[rev-vdW-DF2] S1 Se2 Ta2 Te1 [#156]: formation energy per atom = -0.76 eV per atom
[MACE-MPA-0 (machine-learned potential)] cristobalite-type BAsO₄, neutral oxygen vacancy defect (Vac_O), 30 atoms per supercell, pure elements as reference: defect formation energy = 2.49 eV
[AM05] Cu6 Si1 Sn1 [#25]: DOS within ~0.4 eV of E_F = 0.240 states/eV per atom
[DFT (PBEsol)] La1 O7 Si2 Y1 [#5]: mean interatomic distance between silicon and its 4 nearest neighbouring atoms = 1.642 Å
[PET-OMAD-S (machine-learned potential)] Al2 Ge1 Si1 Y2 [#12]: formation energy per atom = -0.70 eV per atom
[DFT (PBEsol)] Sc2AlInO6 [Cm]: formation energy per atom = -2.95 eV per atom
[DFT (PBE)] In1 Sb1, (110)-cut slab, ≈9 Å thick, Sb → As substitution at the outermost Sb sites: computed smallest valence-to-conduction band gap at the same k-point = 0.566 eV
[DFT (PBE)] In1 Sn1(101̄0) [#194], film thickness 8.0 Å: DOS within ~0.2 eV of E_F = 0.663 states/eV per atom
[r²SCAN+D3(BJ)] Hf1 S4 Sn1 [#164], neutral antisite tin on the hafnium sublattice (Sn_Hf), 24 atoms per supercell, pure elements as reference: defect formation energy = 4.49 eV
[DFT (PBEsol)] Zr4CN3 [C2/m]: lattice parameter along the a axis = 12.24 Å, cell parameter along the b axis = 3.189 Å, unit-cell parameter c = 5.519 Å, mass density = 7.231 g/cm^3, mean distance to the closest neighbouring atom = 2.275 Å, conventional unit cell angle β = 116.7 °
[HSE06 hybrid DFT] Ag2 Ba1 S4 Ti1 [#23]: computed smallest valence-to-conduction band gap at the same k-point = 1.256 eV
[DFT (PBE)] O4 Si1 Sn1(010) [#65], film thickness 13.0 Å: CBM depth below vacuum = 5.91 eV